Simulation summary

DFT (PBEsol) predicts that AgPt₂PdO₆ in Cmmm (biaxial ε_∥ = +0.8%, (001) plane) has a reflectance at 589 nm of 41.10 %, a RI at 589 nm of 3.706, an extinction coefficient at 589 nm of 1.738, a RI at 193 nm of 1.555 and an extinction coefficient at 193 nm of 1.429.
r2SCAN meta-GGA gives BeLi₂SiTe₄ in P1 a theoretical band gap E_g of 0.8 eV.
r2SCAN meta-GGA gives InBPSb in P3m1 a volume per atom of 22 Å^3/atom.
r2SCAN meta-GGA gives Rh₄Cr in I4/m a formation enthalpy of -0.1 eV/atom.